First-principles data

Within LAK on r2SCAN geometries, an O atom (bonded to 3 In; 3.25 Å from the defect) at interstitial H (charge -1; as a hydroxyl; nearest metals Ga at 2.5 Å, In at 2.7 Å, Ga at 2.7 Å, In at 2.9 Å and Ga at 3.1 Å) in a-InGaZnO (In:Ga:Zn = 3:1:1) (remark: such values missed their lab check; a learned potential made the glass; it may ionize in a larger cell; metals trap two of the electrons, and in HSE06 such forms are almost never as stable as charge +1; includes a lasting rearrangement of the glass) is found to have a ¹⁷O quadrupolar coupling constant C_Q of 3.55 MHz.
The (Hf_Al–Zn_Al) defect complex in AlN (charge -1, spin 1/2, about Cs symmetry, nucleus: Zn with 4 N at 2.00 to 2.05 Å, part of the defect, 3.05 Å from the atom with the most spin) was studied in HSE06 hybrid DFT (remark: the sign means little, as η is near 1), where its zinc-67 nuclear quadrupole coupling constant (NQCC) equals -8.02 MHz and its asymmetry parameter of the electric-field-gradient (EFG) tensor equals 1.
Within HISS, a Si vacancy near the interface of a HfO2/SiO2 stack on Si(110) (0.8 Å into the Si from interface 1, the upper (110) face of Si against SiO2, at a site bonded to 1 O + 3 Si) (remark: one site in one model; one charge is only metastable; includes a wider rearrangement of the stack; the carrier is trapped on other atoms nearby; the same calculation in HSE06 missed its lab check) is found to have a thermodynamic transition level ε(0/-1) relative to the Si valence band maximum of 1.63 eV and a thermodynamic transition level ε(-1/-2) relative to the Si valence band maximum of 1.79 eV.
the aqueous cleavage of the Ge-H bond of Ge(SiH3)3-H (a cluster model of SiGe) by F⁻ with NH4⁺ (3 further explicit waters, etchant at 1 mol/L, its parts already together, direct path with no adduct) was studied in PBE0-D3(BJ)/SMD//B3LYP-D4 (remark: this method missed its lab check; ωB97M-V's barriers for Ge and SiGe are far above those from measured etch rates), where its effective activation Gibbs energy at 25 °C (maximum rise above the lowest preceding minimum, reactants included) equals 148.7 kJ mol⁻¹ and its log10(k_Eyring/s⁻¹) per bond at 25 °C with 1 mol/L pre-associated etchant equals -13.3.
Within r2SCAN+rVV10 on r2SCAN geometries, one impact of a neutral 25 eV Ar atom on α-cristobalite SiO2(101) with 4.9 F per nm² (incident along the normal, on a line that passes 0.67 Å from F 0.9 Å above the top and 1.21 Å from Si 0.6 Å below the top, slab at 0 K, at the moment of the greatest force on the projectile) (remark: not checked against measurements; one trajectory, not a mean) is found to have a potential energy referenced to the undisturbed surface and a distant projectile of 8.86 eV.
Within optB88-vdW//rev-vdW-DF2, the reaction Ir(cod)(Cp)* → Ir(cod)* + (Cp)* on Ir(111) precovered with 5.6 CO per nm² (1.61 nm² cell, cod: 1,5-cyclooctadiene) (remark: the same calculation in rev-vdW-DF2 missed its lab check on clean surfaces' barriers; the path may rise further; any barrier to entering the layer is left out; only an estimate, as no saddle converged) is found to have an apparent activation barrier, referenced to the gas-phase reactant of -0.70 eV.
atomic S on the Si-terminated MnP-type RhSi(011) surface (cell convention b < a < c, S, 1.3 nm⁻², minimum-energy site) was studied in rev-vdW-DF2 (remark: this method missed its lab check on pure metals), where its ΔE_ads for H2S(g) + * → S* + H2(g) (negative if exothermic) equals -1.05 eV.
Within transition-state theory on PBEsol, a single Co adatom on Ti(0001) under 3% of biaxial tension (remark: not checked against measurements; the adatom is metastable, as it's lower once it enters or rearranges the surface; functionals disagree on its spin) is found to have a rate constant k_hop(25 °C) per path, easiest direction of 4e+07 s⁻¹, a rate constant k_hop(100 °C) per path, easiest direction of 3.9e+08 s⁻¹, a rate constant k_hop(250 °C) per path, easiest direction of 5.2e+09 s⁻¹ and a rate constant k_hop(400 °C) per path, easiest direction of 2.2e+10 s⁻¹.
An O atom (neighbours Zn at 1.96 Å (which has 4 O), Zn at 1.98 Å (4 O), Zn at 2.01 Å (5 O), In at 2.13 Å (5 O)) in a-InGaZnO (In:Ga:Zn = 5:1:6) (pristine structure from quench run 6, 1 eV line broadening, absolute energy scale set by the measured peak of ZnO) was studied in r2SCAN with half a core hole (remark: such values missed their lab check; a learned potential made the glass), where its O K-edge absorption onset at a cross section of 0.25 Mb equals 531.97 eV, its O K-edge XAS intensity-weighted average energy (IWAE, 528–548 eV) equals 538.73 eV, its X-ray absorption peak energy Ep (O K edge, 1st of 3 peaks) equals 534.9 eV, its energy of the 2nd of 3 maxima in the oxygen K-edge X-ray absorption spectrum equals 537.2 eV and its O K-edge absorption peak energy (3rd of 3 peaks) equals 544.2 eV.
Within rev-vdW-DF2, the band of the symmetric Mo-Cl stretch of Cl bonded to Mo (mixed with the motion of the slab's own bonds; one mode per cell) at the reacting site before the step O-MoCl4* + H2O → O-MoCl3(OH)* + HCl (earlier: MoCl5 binds at O-H and loses Cl as HCl) on hydroxylated α-Al2O3(0001) slab bearing 15.3 bridging OH per square nanometer of surface (supercell cross-section 1.4 nm²) (remark: not checked against measurements; less sure, as it couples to atoms that were held) is found to have an absolute IR intensity A per cell (E-field perpendicular to the surface) of 20 km/mol.
Al on Ge's site next to Al on Ge's site in rutile GeO2 (space group P42/mnm) (charge 0, spin 1, about Cs symmetry, nucleus: O with 1 Al at 1.98 Å and 2 Ge at 1.98 to 2.04 Å, 2.86 Å from the atom with the most spin) was studied in r2SCAN on HSE06 geometries (remark: in a test radical the isotropic part was over 25% off the all-electron value), where its a_iso(¹⁷O) equals -32.7 MHz and its ¹⁷O anisotropic hfi parameter (A∥ − a)/2 equals -41.9 MHz.
Within r2SCAN with HSE06 band edges + a polaron self-interaction correction, In on C's site in Si2CN4 (space group Aea2) (with chemical potentials relative to the elements of -0.23 eV for In and 0 eV for C) (remark: the host itself is unstable; the chemical potentials are unsure; not converged with the cell's size; not checked against measurements) is found to have a charge-state 0 formation energy (EF at the VB maximum) of 5.11 eV.
Within PBEsol ΔSCF on HSE06 geometries, an N atom (bonded to 3 Si at 1.72 to 1.74 Å; 2.5 Å from the defect's centre; 3.2 Å into the amorphous Si3N4 from the interface) at an N dangling bond (backed by two Si) with Se in place of the N (charge 0; 5.6 Å into the amorphous Si3N4 from the interface) in a stack of SiO2 on Si3N4 (remark: atoms' shifts narrowly missed their lab check; one small model of the interface) is found to have a N 1s core-level shift relative to the same atom in the defect-free structure of -0.46 eV, a N 1s chemical shift due to initial-state effects, relative to the same atom in the defect-free system of -0.45 eV and a final-state component of the N 1s CLS vs. the same atom in the defect-free cell of -0.01 eV.
CHCCCHCHC* → CCHCHC* + CHC* on Rh(211) precovered with 5.6 O atoms/nm² (cell cross-section 1.07 nm^2) was studied in rev-vdW-DF2 (remark: not checked against measurements; the layer rearranges into a higher form than its reference, and a lower one may exist; the search may have missed a lower arrangement of the layer), where its energy of reaction with all species adsorbed separately equals -0.49 eV.
Within ωB97M-V/SMD//B3LYP-D4, the second transition state in the aqueous cleavage of the Si-O bond of Si(NH2)3-OSiH3 (a cluster model of silicon oxynitride) by H3PO4 with H3O⁺ (3 further explicit waters, etchant at 1 mol/L, its parts already together, associative path; at this point: 2 H transfers) is found to have a Wiberg bond order between the central Si and the leaving O of 0.73, a net atomic charge of the silicon centre from intrinsic atomic orbitals of 1.82 e and an IAO-derived partial atomic charge on the O being displaced of -1.01 e.
The (Ca_La–H_i) defect complex in rhombohedral AlLaO3 (charge 0, C1 symmetry, local vibrational mode: the highest of 3, mainly a stretch of O-H) was studied in HSE06 at r2SCAN's lattice (remark: rough, as the stretch pulls hard on its neighbours), where its harmonic wavenumber equals 3311 1/cm.